Simulation summary

[r2SCAN] Pt2S7Sn2Te (#8), +1.8% shear, axes [001] and [010]: min. optical phonon freq. at Γ (imag. as negative) = 71.22 cm⁻¹
[r2SCAN] Rb2PdF5 (P4/mmm), at 7.5 GPa: volumetric change = -18.55 %
[HSE12+SOC] MoTi3 (#129): cell volume per atom = 16.8 Å³ per atom
[PBEsol] BaGe2 (barium digermanide) (#164): average DOS within approximately ±0.2 eV of the Fermi level = 0.164 states/eV per atom, average band velocity magnitude at EF = 4.273 10⁵ m/s
[PBEsol] CmNi2 (#227): min. optical phonon freq. at Γ (imag. as negative) = 104.2 cm⁻¹
[RPA@r2SCAN] C4MoTa2V (#25) (remark: doubtful: it includes the strain energy of another functional's geometry): formation energy from the elements = -0.18 eV atom⁻¹
[r2SCAN+D3(BJ)] trigonal selenium (#152): cell length c = 5.021 Å, crystallographic density Dx = 4.854 g/cc, mean nearest-neighbour distance = 2.383 Å, minimum first-shell distance around Se = 2.383 Å, longest center-to-vertex distance in the Se coordination polyhedron = 2.383 Å [experiment: a = 4.366, c = 4.959 Å (hexagonal (hP3)), density 4.79 g/cm³ (metallic, 298 K)]
[PET-OMat-S (machine-learned potential)] Cd3Zn2Se2Te3 (R3m), -0.75% biaxial strain in the (0001) plane: min. optical phonon freq. at Γ (imag. as negative) = 24.37 cm⁻¹
[r2SCAN+SOC] RhIrCu4 (P4/mmm): cell volume per atom = 12.4 Å³ per atom
[HSE06+D3(BJ)] ordered Hf0.5Ti0.5S2 (#164): calculated bandgap energy = 1.11 eV
[HSE06] N5Ta4Ti (#187): formation energy from the elements = -1.33 eV atom⁻¹
[r2SCAN+rVV10] CMo2N2Ti (#156): net spin moment = 0.09 μB/atom